- (001)-oriented AlPO4 surface (P21), thickness t = 9.0 Å: GGA-PBEsol electron affinity 4.2 eV
- BN, sheet: RPBE electron affinity 1.0 eV